Simulation summary

Crystal  Space group  Case  Theory  Remark  Result
CdHgZn8Se6Te4  C2  -  hybrid DFT (HSE06)  -  a-axis length 5.955 Å; lattice constant b 29.93 Å; lattice constant c 5.951 Å; density 5.699 g cm⁻³; average nearest-neighbor distance ⟨d_NN⟩ 2.543 Å; β (conventional cell) 90.24 °
trigonal CaW₂O₆  P3̄1m, trigonal  -  MS2  -  589 nm reflectivity 8.112 %; index of refraction n for 589 nm light 1.796; k at 589 nm 0.008; index of refraction n for 193 nm light 1.816; k at 193 nm 0.633
trigonal InCuTiCl₆  P312, trigonal  +0.75% (0001) biaxial strain  DFT (r2SCAN)  -  strain energy per atom 0.215 meV atom⁻¹; mean in-plane stress σ_∥ (positive = tensile) 0.311 GPa
rhombohedral BaCu₂Si  R3m, rhombohedral  -  MACE-MPA-0 (machine-learned potential)  -  E_form -0.2 eV per atom
Mn3CoNi4  P4/mmm  -1.5% biaxial strain in the (001) plane  MEAM (force field)  -  strain energy per atom 3.359 meV atom⁻¹; mean in-plane stress σ_∥ (positive = tensile) -3.206 GPa
tetragonal WVPd₄  P4/mmm, tetragonal  -  PET-OMat-S (machine-learned potential)  -  modulus of rigidity (Hill average) 76.19 GPa; polycrystalline Young's modulus (Hill) 200.4 GPa; elastic modulus C11 329.2 GPa; elastic modulus C12 76.01 GPa; elastic modulus C13 138.7 GPa; elastic modulus C33 262.2 GPa
rhombohedral In₄BPSb₄  R3m, rhombohedral  -  DFT (PBEsol)  -  E_form 0.3 eV per atom
orthorhombic KMg₂F₅  Immm, orthorhombic  -  DFT (r2SCAN)  doubtful  hole eff. mass (directional harmonic avg.) 3.583 m_e